Computed values

Task: estimate the DFT-LDA result for manganese diantimonide (MnSb2) in Pnnm, orthorhombic.
Answer: formation energy 0.03 eV/atom

Q: What does r2SCAN meta-GGA give for Zn2Pd2PrCa3 in P4/mmm, tetragonal?
A: The formation energy is -0.47 eV/atom.

Task: estimate the r2SCAN+U result for MnFeO2 in P-4m2.
Answer: formation energy -1.67 eV/atom

Q: What does r2SCAN meta-GGA give for ZrHfBa2O6 in Fm-3m, cubic?
A: The formation energy is -3.62 eV/atom.

Q: What does r2SCAN+rVV10 give for AlInPoTe4 in I-4, tetragonal?
A: The formation energy is -0.37 eV/atom.

Q: What does r2SCAN+rVV10 give for SnHf2TeSe4 in P3m1, trigonal?
A: The formation energy is -1.17 eV/atom.

Q: What does r2SCAN meta-GGA give for Ni2In-type NiMnSi?
A: The formation energy is -0.46 eV/atom.

Q: What does r2SCAN+rVV10 give for caesium calcium iodide (CsCaI3) in P6_3/mmc, hexagonal?
A: The formation energy is -1.83 eV/atom.